DFT results

According to DFT-LDA, a neutral Sn vacancy defect in monoclinic GaMgN3Sn (Cc) (36-atom cell, from the pure elements) (remark: doubtful: it includes the strain energy of another functional's geometry) has a formation energy E_f of 8.49 eV.